Co (space group Fm-3m), B step (close-packed, with a triangular microfacet) on the (111) surface, unreconstructed, one layer high, from the vicinal (221) surface with terraces 7.1 Å wide, for the Co atom with 11 neighbours within 2.94 Å; DFT-PBEsol; atomic shift from the bulk-truncated position perpendicular to the vicinal plane (positive toward the vacuum): 0.04 Å; average relative bond-length change Δd/d<sub>bulk</sub>: -0.3 %; mean energy of the filled d states (E<sub>F</sub> set to zero): -2.21 eV; local magnetic moment: 1.60 μB